Computed values

Q: What does HSE06, as a correction to r²SCAN+rVV10 give for the triclinic ReTe2(001) surface (P-1, triclinic)?
A: The ionisation energy calculated with HSE06 is 4.18 eV and the HSE06 electron affinity of the most stable surface is 3.80 eV.

Q: What does HSE06, as a correction to r²SCAN+rVV10 give for the hexagonal OsBa3N3(0001) surface (P63/m, hexagonal)?
A: The ionisation energy calculated with HSE06 is 2.57 eV and the EA (HSE06) is 2.08 eV.

Q: What does HSE06, as a correction to r²SCAN+rVV10 give for the rhombohedral ZrY3O6(0001) surface (R-3, rhombohedral) (remark: about 0.4 eV less on a face of like energy; the crystal distorts in a learned potential)?
A: The ionisation energy calculated with HSE06 is 3.33 eV and the HSE06 electron affinity of the most stable surface is 2.90 eV.

Task: estimate the HSE06, as a correction to r²SCAN+rVV10 result for the monoclinic Ga2Te3(010) surface (Cc, monoclinic).
Answer: ionisation energy calculated with HSE06 5.06 eV and EA (HSE06) 3.76 eV

Task: estimate the HSE06, as a correction to r²SCAN+rVV10 result for the orthorhombic GaLaOSe2(010) surface (Pca21, orthorhombic).
Answer: ionisation energy calculated with HSE06 7.22 eV and EA (HSE06) 4.72 eV

Task: estimate the HSE06, as a correction to r²SCAN+rVV10 result for the triclinic W2La2O9(100) surface (P-1, triclinic) (remark: about 0.8 eV more on a face of like energy).
Answer: ionisation energy calculated with HSE06 7.38 eV and EA (HSE06) 2.90 eV

Q: What does HSE06, as a correction to r²SCAN+rVV10 give for the monoclinic In2Cu2SeS3(110) surface (C2, monoclinic)?
A: The ionisation energy calculated with HSE06 is 5.77 eV and the HSE06 electron affinity of the most stable surface is 4.65 eV.

Q: What does HSE06, as a correction to r²SCAN+rVV10 give for the (010) surface of VAsO4 (Pbcn) (remark: a learned potential puts a cut that couldn't be used 0.06 J/m² lower; the crystal distorts in a learned potential)?
A: The ionisation energy calculated with HSE06 is 9.13 eV and the EA (HSE06) is 5.29 eV.

Q: What does HSE06, as a correction to r²SCAN+rVV10 give for the tetragonal Cd3SiO5(101) surface (P4/nmm, tetragonal)?
A: The ionisation energy calculated with HSE06 is 6.93 eV and the EA (HSE06) is 4.38 eV.

Task: estimate the HSE06, as a correction to r²SCAN+rVV10 result for the (110) surface of Cs2RbSbCl6 (Fm-3m) (remark: the crystal distorts in a learned potential).
Answer: ionisation energy calculated with HSE06 5.95 eV and EA (HSE06) 1.79 eV

Q: What does HSE06, as a correction to r²SCAN+rVV10 give for the defect chalcopyrite Ga2HgSe4(100) surface (remark: about 0.3 eV less on a face of like energy)?
A: The ionisation energy calculated with HSE06 is 6.72 eV and the EA (HSE06) is 4.95 eV.

Task: estimate the HSE06, as a correction to r²SCAN+rVV10 result for the (11-20) surface of HgGa4As4S (R3m).
Answer: ionisation energy calculated with HSE06 5.43 eV and HSE06 electron affinity of the most stable surface 4.27 eV

Task: estimate the HSE06, as a correction to r²SCAN result for the monoclinic NbSmSr2O6(001) surface (P21/c, monoclinic) (remark: from the mean of two faces 1.3 eV apart; 4f levels left out).
Answer: ionisation energy calculated with HSE06 5.75 eV and EA (HSE06) 0.90 eV

Q: What does HSE06, as a correction to r²SCAN+rVV10 give for the monoclinic Ga2Cu2TeS3(20-1) surface (C2, monoclinic)?
A: The ionisation energy calculated with HSE06 is 5.74 eV and the EA (HSE06) is 3.93 eV.

Q: What does HSE06, as a correction to r²SCAN+rVV10 give for the (110) surface of InGa3Sb4 (P-43m)?
A: The ionisation energy calculated with HSE06 is 4.75 eV and the HSE06 electron affinity of the most stable surface is 4.04 eV.

Task: estimate the HSE06, as a correction to r²SCAN+rVV10 result for the half-Heusler SnNiTi(111) surface (remark: from the mean of two faces 0.6 eV apart).
Answer: ionisation energy calculated with HSE06 4.16 eV and HSE06 electron affinity of the most stable surface 3.55 eV